Calculated properties

Zr2TiMoC4 (R3m)
functional: LDA
density of electronic states g(E) within roughly 0.4 eV on either side of the Fermi level: 0.302 states/eV per atom

TiRuRhZn (P4mm), point defect Ti_{Ru}^0, supercell of 32 atoms
functional: HSE06
density of electronic states g(E) within roughly 0.4 eV on either side of the Fermi level: 0.313 states/eV per atom

KV2Br2Cl4 (C2)
functional: LDA
density of electronic states g(E) within roughly 0.4 eV on either side of the Fermi level: 0.690 states/eV per atom
spin polarisation near the Fermi level: 100 %
maximum local spin moment: 2.334 μB

Ca2CuO3 (Immm), Se substituting for Cu, 1 in 5
functional: PBEsol
density of electronic states g(E) within roughly 0.4 eV on either side of the Fermi level: 0.118 states/eV per atom

Ta2Mn3Ge (R-3m), neutral Ge vacancy, 24-atom cell
functional: PBEsol
density of electronic states g(E) within roughly 0.4 eV on either side of the Fermi level: 1.076 states/eV per atom
spin polarisation near the Fermi level: 30.69 %
total spin magnetic moment of the cell: 7.362 μB
maximum local spin moment: 1.158 μB

Mg5Zr4 (I4/mmm)
functional: r2SCAN+rVV10
density of electronic states g(E) within roughly 0.4 eV on either side of the Fermi level: 0.739 states/eV per atom

TaIrSi (Pnma)
functional: HSE12
density of electronic states g(E) within roughly 0.4 eV on either side of the Fermi level: 0.145 states/eV per atom

Ta3MnIr4 (Cmmm)
functional: r2SCAN
density of electronic states g(E) within roughly 0.4 eV on either side of the Fermi level: 0.560 states/eV per atom
spin polarisation near the Fermi level: -6.88 %
maximum local spin moment: 2.857 μB

Nb5Cr (Cmmm)
functional: r2SCAN+rVV10
density of electronic states g(E) within roughly 0.4 eV on either side of the Fermi level: 1.202 states/eV per atom

Hf4Co2Ni2SiGe7 (Cm)
functional: HSE06
density of electronic states g(E) within roughly 0.4 eV on either side of the Fermi level: 0.313 states/eV per atom
energy of mixing ΔE_mix (reference states: Hf2CoNiSi4 and Hf2CoNiGe4, both in space group Pm): 7.746 meV/atom

La4InGe (P21/m)
functional: HSE06
density of electronic states g(E) within roughly 0.4 eV on either side of the Fermi level: 0.820 states/eV per atom

Ti4Pd2Si3Ge (Amm2)
functional: PBEsol
density of electronic states g(E) within roughly 0.4 eV on either side of the Fermi level: 0.602 states/eV per atom
G_VRH: 98.21 GPa
E_Hill: 245.9 GPa
highest phonon frequency at q = 0 for the cell used in the calculation: 463.2 cm⁻¹
energy of mixing ΔE_mix (reference states: Ti2PdSi2 and Ti2PdGe2, both in space group P4/mbm): 2.070 meV/atom
Poisson's ratio (Voigt–Reuss–Hill average): 0.252

HfTi4NbN6 (Pm), point defect Pb_{Ti} (site 4 of 4), 1-in-8 replacement
functional: rVV10
density of electronic states g(E) within roughly 0.4 eV on either side of the Fermi level: 0.382 states/eV per atom

RhPt4Pd7 (P-3m1)
functional: HSE06
density of electronic states g(E) within roughly 0.4 eV on either side of the Fermi level: 1.164 states/eV per atom

ZrGa2Al (I-4m2)
functional: LDA
density of electronic states g(E) within roughly 0.4 eV on either side of the Fermi level: 0.311 states/eV per atom

CaCuSb (P63/mmc)
functional: r2SCAN-L
density of electronic states g(E) within roughly 0.4 eV on either side of the Fermi level: 0.155 states/eV per atom

Ag2ClF2 (Fddd), Te substituting for Cl, 1 in 6
functional: SOGGA
density of electronic states g(E) within roughly 0.4 eV on either side of the Fermi level: 0.514 states/eV per atom

2H-tantalum disulphide, point defect Sn_{Ta}, 1-in-8 replacement
functional: r2SCAN+D3(BJ)
remark: doubtful: the cells may differ in a second way, such as a distortion that only some of them made, so their differences needn't come from the stated change
density of electronic states g(E) within roughly 0.4 eV on either side of the Fermi level: 0.457 states/eV per atom

ZrPd9Sb2 (P4/mmm)
functional: rVV10
density of electronic states g(E) within roughly 0.4 eV on either side of the Fermi level: 0.473 states/eV per atom

Mg3Ir2RhSn3 (P-62m)
functional: PBEsol
density of electronic states g(E) within roughly 0.4 eV on either side of the Fermi level: 0.434 states/eV per atom

La5Co2Te (Fmmm), point defect Ni_{Co}, 1-in-8 replacement
functional: HSE06
density of electronic states g(E) within roughly 0.4 eV on either side of the Fermi level: 0.668 states/eV per atom

Hf6VAs2 (P31m)
functional: r2SCAN
density of electronic states g(E) within roughly 0.4 eV on either side of the Fermi level: 0.709 states/eV per atom

Sc4InSe6 (P21/m)
functional: BEEF-vdW
density of electronic states g(E) within roughly 0.4 eV on either side of the Fermi level: 0.332 states/eV per atom

Ti3FePd12 (P-6m2), point defect Fe_{Ti}^0 (site 2 of 2), supercell of 48 atoms
functional: optPBE-vdW
density of electronic states g(E) within roughly 0.4 eV on either side of the Fermi level: 0.676 states/eV per atom
spin polarisation near the Fermi level: -23.30 %
total spin magnetic moment of the cell: 17.52 μB
maximum local spin moment: 3.307 μB

Ag10In3SnSb2 (Pm), point defect V_{Ag}^0 (site 1 of 10), supercell of 32 atoms
functional: r2SCAN
density of electronic states g(E) within roughly 0.4 eV on either side of the Fermi level: 0.311 states/eV per atom

Ta2CuAl5 (P4/mmm)
functional: HSE03
density of electronic states g(E) within roughly 0.4 eV on either side of the Fermi level: 0.400 states/eV per atom

Ti2CoGa (P4/mmm), point defect Ru_{Co}, 1-in-8 replacement
functional: PBEsol
density of electronic states g(E) within roughly 0.4 eV on either side of the Fermi level: 1.006 states/eV per atom
spin polarisation near the Fermi level: 2.19 %
maximum local spin moment: 0.303 μB

HfZrAsP (P63mc), point defect Cl_{P}, 1-in-8 replacement
functional: HSE06
density of electronic states g(E) within roughly 0.4 eV on either side of the Fermi level: 0.258 states/eV per atom

Ta4Re2MoIr (Pmmm)
functional: WC
density of electronic states g(E) within roughly 0.4 eV on either side of the Fermi level: 0.511 states/eV per atom

Y2RuNi3P4 (P-4m2), point defect Sb_{P} (site 2 of 3), 1-in-16 replacement
functional: HSE06
density of electronic states g(E) within roughly 0.4 eV on either side of the Fermi level: 0.305 states/eV per atom

ZrTiVN3 (P3m1), point defect Hf_{Zr}, 1-in-4 replacement
functional: rSCAN
remark: doubtful: the cells may differ in a second way, such as a distortion that only some of them made, so their differences needn't come from the stated change
density of electronic states g(E) within roughly 0.4 eV on either side of the Fermi level: 0.495 states/eV per atom

Y2ZrRh3 (P-3m1), Sr substituting for Y, 1 in 12
functional: r2SCAN
density of electronic states g(E) within roughly 0.4 eV on either side of the Fermi level: 0.550 states/eV per atom